Computed values

* Al2 O6 Pb1 Ti1 (P4/mmm): GGA-PBEsol (remark: doubtful) hole effective mass (harmonic mean over directions) 2.164 mₑ
* AlGaHfMoO8 (Cm): r²SCAN (remark: doubtful) hole effective mass (harmonic mean over directions) 6.178 mₑ
* Cl1 Sc1 Te1, two-dimensional (2D) nanosheet, uniaxially strained by -1% along a shortest lattice vector: GGA-PBEsol hole effective mass (harmonic mean over directions) 1.530 mₑ, total energy per atom referenced to zero strain 0.165 meV/atom, uniaxial membrane stress (negative in compression) -0.111 N/m
* TiO2-II (Pbcn), +2% biaxial strain in the (100) plane: DFT-LDA hole effective mass (harmonic mean over directions) 0.977 mₑ, total energy per atom referenced to zero strain 7.363 meV/atom, average of the two in-plane principal stresses (tension taken as positive) 6.171 GPa; vs experiment: unstrained TiO2 (anatase, I41/amd): hole mass 0.8 m_e (298 K)
* lithium bismuthate (R-3c): GGA-PBEsol (remark: doubtful: two programs disagree under PBEsol) hole effective mass (harmonic mean over directions) 2.626 mₑ
* Ba1 O9 Sr2 Ti3 (P4/mmm): GGA-PBEsol (remark: doubtful) hole effective mass (harmonic mean over directions) 1.166 mₑ
* ordered Hf0.75Zr0.25O2 (Amm2): LDA (VWN) hole effective mass (harmonic mean over directions) 1.197 mₑ
* Mg4AsCl5 (P-62m): vdW-DF-cx (remark: doubtful) hole effective mass (harmonic mean over directions) 3.760 mₑ
* Cr1 La2 O6 (I-42m), -1.5% (001) biaxial strain, out-of-plane dimension fixed: GGA-PBE (remark: doubtful) hole effective mass (harmonic mean over directions) 2.453 mₑ
* KLiNb2O6 (R3m), -0.8% biaxial strain in the (0001) plane: GGA-PBEsol (remark: doubtful) hole effective mass (harmonic mean over directions) 2.043 mₑ
* Li2TaNbO6 (R3), -2% biaxial strain in the (0001) plane: GGA-PBEsol hole effective mass (harmonic mean over directions) 1.757 mₑ
* Al5 B1 N6 (P3m1): GGA-PBEsol hole effective mass (harmonic mean over directions) 0.837 mₑ
* SiGe3O8 (Immm): GGA-PBE hole effective mass (harmonic mean over directions) 1.296 mₑ
* ordered Mg0.5Zn0.5O (P3m1), +1% (0001) biaxial strain, out-of-plane dimension fixed: GGA-PBE hole effective mass (harmonic mean over directions) 0.836 mₑ, total energy per atom referenced to zero strain 2.105 meV/atom, average of the two in-plane principal stresses (tension taken as positive) 2.787 GPa
* cesium bismuthide (Fm-3m), at 2 GPa: GGA-PBE hole effective mass (harmonic mean over directions) 0.600 mₑ
* ordered Na0.5Li0.5AgIn2S4 (C2), +4.5% (001) biaxial strain, out-of-plane dimension fixed: r²SCAN hole effective mass (harmonic mean over directions) 0.732 mₑ, total energy per atom referenced to zero strain 29.76 meV/atom, average of the two in-plane principal stresses (tension taken as positive) 3.897 GPa
* kalsilite (KAlSiO4) (P63): r²SCAN hole effective mass (harmonic mean over directions) 1.964 mₑ
* Ge3Si7 (Imm2), -1.6% biaxial strain in the (001) plane: GGA-PBEsol (remark: doubtful: the gap is so narrow that the bands may be inverted) hole effective mass (harmonic mean over directions) 0.177 mₑ
* ordered ScTa0.5Nb0.5O4 (P2), +6.75% [010]/[100] shear strain: GGA-PBE (remark: doubtful) hole effective mass (harmonic mean over directions) 3.612 mₑ
* O6 Si2 Ti1 (C2), under biaxial strain of -1% in the (100) plane: r²SCAN hole effective mass (harmonic mean over directions) 2.813 mₑ
* Ba2SnTiO6 (Amm2): rSCAN (remark: doubtful) hole effective mass (harmonic mean over directions) 1.110 mₑ
* Mg3PAs (Pmm2): WC hole effective mass (harmonic mean over directions) 0.552 mₑ
* LiAuS2 (P-1), P-1 order with 64% unlike pairs: GGA-PBE (remark: doubtful) hole effective mass (harmonic mean over directions) 1.813 mₑ
* cubic barium zirconate, uniaxially strained by -0.8% along [110]: vdW-DF-cx (remark: doubtful) hole effective mass (harmonic mean over directions) 1.181 mₑ
* ordered In0.25Ga0.75S (P3m1): r2SCAN+D3(BJ) hole effective mass (harmonic mean over directions) 0.410 mₑ
* Na2 Ni1 O4 Ti1 (P2/m), under biaxial strain of +1.5% in the (100) plane: GGA-PBE (remark: doubtful) hole effective mass (harmonic mean over directions) 1.353 mₑ
* CaIn2Si2O8 (P-3c1): GGA-PBE (remark: doubtful) hole effective mass (harmonic mean over directions) 3.468 mₑ
* beryllium chloride (Ibam), fixed BeBr2 cell: PBE+D3 hole effective mass (harmonic mean over directions) 3.604 mₑ
* Al3As2Sb (Imm2): GGA-PBE (remark: doubtful) hole effective mass (harmonic mean over directions) 0.220 mₑ
* ordered Ge0.5Sn2.5N4 (I-4): r²SCAN (remark: doubtful) hole effective mass (harmonic mean over directions) 1.684 mₑ
* SnC (P63mc): GGA-PBEsol hole effective mass (harmonic mean over directions) 0.205 mₑ
* ordered Mg0.25Zn0.75S0.5Se0.5 (P3m1), at 2 GPa: GLLB-SC hole effective mass (harmonic mean over directions) 0.403 mₑ